tetragonal Y$_{8}$Al (101) (I4/mmm), 8.7 Å thin film
functional: GGA-PBEsol
mean NN distance: 3.183 angstrom
slab thickness between the outermost nuclei: 7.003 angstrom
minimum interatomic distance: 3.103 angstrom

trigonal Ba$_{2}$NiF$_{6}$ (0001) (P-3m1), 9.0 Å thin film
functional: r²SCAN+rVV10
surface energy: 0.6 J m-2

monoclinic MnPSe$_{4}$ (C2/m), ultrathin sheet, 2 layers thick
functional: HSE12s
magnetization M: 0.5 μB per atom

orthorhombic HfSnGe$_{2}$O$_{8}$ (Imm2)
functional: GGA-PBEsol
S-wave velocity of the polycrystalline material: 3.683 km s⁻¹
elastic-constant Debye temperature T$_{D}$: 551.5 K

orthorhombic SrCaAg$_{3}$ (Cmcm), Hf substituting for Ca ($\mathrm{Hf_{Ca}}$), 1 in every 6 substituted
functional: r²SCAN+D3(BJ)
N(E) within ~0.4 eV of E$_{F}$: 0.487 states/eV per atom

tetragonal Ir$_{5}$ZnAl$_{4}$ (P4/mmm)
functional: rev-vdW-DF2
N(E) within ~0.2 eV of E$_{F}$: 0.133 states/eV per atom

Mn2Fe3Co2 (C2/m)
functional: GGA-PBEsol
min. optical phonon freq. at Γ (imag. as negative): 113.4 cm-1

rhombohedral Nb$_{2}$Mo$_{3}$ (10-11) (R-3m), 11.2 Å thin film
functional: GGA-PBEsol
N(E) within ~0.2 eV of E$_{F}$: 0.833 states/eV per atom